{"compound": "Ba2CuNi2", "space_group": "Immm", "method": "r2SCAN", "energy of formation [eV/atom]": 0.09}
{"compound": "Sr3FeTa2O9", "space_group": "C2/m", "method": "r²SCAN+U", "energy of formation [eV/atom]": -3.16}
{"compound": "Cs2HgI2F2", "space_group": "I4/mmm", "method": "r²SCAN+rVV10", "energy of formation [eV/atom]": -1.83}
{"compound": "MnO6TaV", "space_group": "P-31c", "method": "r²SCAN+U", "energy of formation [eV/atom]": -2.58}
{"compound": "Gd2Mo3O12", "space_group": "Pba2", "method": "r2SCAN", "energy of formation [eV/atom]": -2.69}
{"compound": "Al2Ba3Si2", "space_group": "Immm", "method": "r2SCAN", "energy of formation [eV/atom]": -0.46}
{"compound": "CoGaV6", "space_group": "Pm-3", "method": "r2SCAN", "energy of formation [eV/atom]": -0.18}
{"compound": "Br5CaK2Na", "space_group": "Cmc21", "method": "r²SCAN+rVV10", "energy of formation [eV/atom]": -2.03}
{"compound": "Au2InTe3", "space_group": "Cc", "method": "r²SCAN+rVV10", "energy of formation [eV/atom]": -0.14}
{"compound": "Sc4MgPdGa2", "space_group": "R-3m", "method": "r2SCAN", "energy of formation [eV/atom]": -0.60}
{"compound": "CH6BeCl3P", "space_group": "Pc", "method": "r²SCAN+rVV10", "energy of formation [eV/atom]": -0.68}
{"compound": "Ga2Ir4La3", "space_group": "C2/m", "method": "r2SCAN", "energy of formation [eV/atom]": -0.76}
{"compound": "Bi2CsKO4", "space_group": "C2", "method": "r2SCAN", "energy of formation [eV/atom]": -1.45}
{"compound": "CuF9Pd3", "space_group": "Cc", "method": "r2SCAN", "energy of formation [eV/atom]": -1.40}
{"compound": "B4Rh4Sm", "space_group": "P42/nmc", "method": "r2SCAN", "energy of formation [eV/atom]": -0.63}
{"compound": "NaHgAuS2", "space_group": "Pccm", "method": "r²SCAN+rVV10", "energy of formation [eV/atom]": -0.49}